First-principles data

Q: What does LAK on r2SCAN geometries give for an O atom (bonded to 2 In and 1 Ga; 3.95 Å from the defect) at an O vacancy holding one H (charge -1; as H on metal; the missing O was bonded to 2 In and 2 Ga; nearest metals Ga at 1.9 Å, In at 2.1 Å, In at 2.2 Å, Ga at 2.3 Å and Ga at 3.6 Å) in amorphous In-Ga oxide (In:Ga = 1:1) (remark: such values missed their lab check; a learned potential made the glass; metals trap two of the electrons, and in HSE06 such forms are almost never as stable as charge +1)?
A: The nuclear quadrupole coupling constant C_Q of ¹⁷O is 3.10 MHz.

Q: What does r2SCAN-D4//ωB97X-D3(BJ) give for a reaction intermediate of ReF6 + TiCl4 → ReClF5 + TiCl3F (ligand exchange, gas phase) (2S+1 = 2, both reacting bonds (old and new) present) (remark: not checked against measurements; strong spin-orbit coupling is left out)?
A: The relative enthalpy ΔH at 298 K (isolated reactants taken as zero) is 38.8 kJ/mol.